DFT results

[MACE-MPA-0 (machine-learned potential)] SnMg2SiO6 (R3, no. 146), +1.5% uniaxial strain along [0001]: V/N = 10 Å^3/atom
[DFT-PBEsol] SrCN2 (R-3m, no. 166): V/N = 10 Å^3/atom
[DFT (r2SCAN)] RuCoAgAl (F-43m): V/N = 14 Å^3/atom
[PBE+D3(BJ)] TaScP2Cl2 (P2/m, no. 10): V/N = 20 Å^3/atom
[rev-vdW-DF2] GeSb2Se4 (R3m, no. 160): V/N = 26 Å^3/atom
[SevenNet-l3i5 (machine-learned potential)] Co8GeSi3 (Imm2, no. 44), at 4 GPa: V/N = 11 Å^3/atom
[DFT (r2SCAN)] AlAgNiRu (F-43m, no. 216): V/N = 14 Å^3/atom
[AM05] Co3Ta3GeSi2 (P-6, no. 174): V/N = 13 Å^3/atom